crystal  system  functional  remark  result
bare Pd(111) surface  O atom (bonded to H and C) of intact adsorbed acetic acid, coverage 0.95 per nm²  r²SCAN ΔSCF on r²SCAN+rVV10 geometries  -  EB(O 1s) (EF = 0, calibrated to one experimental line) 533.00 eV
amorphous Al2O3 between TaN(001) electrodes with 4.8 more O per nm²  O atom (bonded to 3 Al at 1.80 to 1.82 Å; 5.2 Å from the defect's centre; 3.8 Å into the amorphous Al2O3 from the electrode's outer plane) at an O vacancy (2.0 Å into the amorphous Al2O3 from the electrode's outer plane) in a stack  PBEsol ΔSCF on r²SCAN geometries  atoms' shifts narrowly missed their lab check; one small model of the interface; the stack has a lower, rebuilt form; includes a wider rearrangement of the stack; the oxide's binding energies are probably too high  O 1s core-electron binding energy (CEBE) from the Fermi level, with one-line calibration to experiment 532.44 eV
amorphous Ta2O5 with a surface OH density of 4.7 nm⁻²  surface O atom (bonded to Ta, and to Ta of the adsorbate; 1.3 Å below the adsorbate-free surface's top heavy atom) beside the adsorbed product of the step O-H* + Ta(NtBu)(NEt2)3 → O-Ta(NtBu)(NEt2)2* + HNEt2, coverage 0.79 per nm²  r²SCAN ΔSCF on r²SCAN+rVV10 geometries  its lab check passed, but had no case like this; one small patch, and a learned potential made the glass; the surface is metastable, as it has a lower form; the product may have lower forms  O 1s core-level binding energy (CLBE, from the surface's pre-adsorption vacuum level, aligned to one measured peak) 534.27 eV; O 1s binding energy shift relative to the substrate peak -0.96 eV; ΔBE_initial(O 1s) vs. substrate peak -0.87 eV; final-state component of the O 1s CLS (referenced to the substrate line) -0.09 eV
(NH2 + H)/Si(100)-(2×1) (one pair per dimer, all NH2 on one side of the row)  O atom (bonded to 2 Si of the surface) of reacted N2O (split into N2 (with no bond to the surface) and O (on Si)), coverage 0.85 per nm²  PBEsol ΔSCF on r²SCAN+rVV10 geometries  other products may be lower  O 1s core-level binding energy (CLBE, from the surface's pre-adsorption vacuum level, aligned to one measured peak) 535.42 eV